* hydroxylated alpha-phase Al2O3 (0001) with 15.3 × 10¹⁴ bridging OH groups per cm², C atom (in C3H9Si; bonded to 3 H and Si; one of 3 alike) of the adsorbed product of the step O-H* + SiMe3Cl → O-SiMe3* + HCl, adsorbed at a surface density of 0.73 × 10¹⁴ per cm²: PBEsol ΔSCF on r2SCAN+rVV10 geometries (remark: its lab check passed, but had no case like this; the product may have lower forms) C 1s BE (vs. E_vac of the adsorbate-free surface, one-point calibration to experiment) 288.40 eV